Li2Pt3B in P4332, (001) face, film thickness 10.1 Å by BLYP => N(E) within ~0.2 eV of EF 0.255 states/eV per atom
IrPdSi2 in Pmn21, (010) surface, 10.8 Å film by DFT-PBEsol => N(E) within ~0.2 eV of EF 0.551 states/eV per atom
ZrSeTe in P3m1, freestanding sheet, 3 ML by DFT (LDA) => N(E) within ~0.2 eV of EF 0.245 states/eV per atom
WTiC2 in R-3m, (11-20) face, film thickness 9.1 Å by DFT-r2SCAN => N(E) within ~0.2 eV of EF 0.327 states/eV per atom
CoFe in Imma, (001) surface, 7.9 Å film by DFT-PBEsol => N(E) within ~0.2 eV of EF 0.802 states/eV per atom, spin polarisation near the Fermi level -59.02 %, largest atomic spin magnetic moment 2.827 Bohr magnetons
δ-WN by DFT-PBE => N(E) within ~0.2 eV of EF 0.517 states/eV per atom, mean Fermi velocity ⟨vF⟩ 6.999 10⁵ m/s
Ce2NiSi3 in P-6m2, (11-20) face, film thickness 4.0 Å by DFT-PBEsol => N(E) within ~0.2 eV of EF 1.954 states/eV per atom
Fe2Co3 in I4/mmm, (001) face, film thickness 14.2 Å by DFT-PBEsol => N(E) within ~0.2 eV of EF 0.704 states/eV per atom, spin polarisation near the Fermi level -58.39 %, largest atomic spin magnetic moment 2.724 Bohr magnetons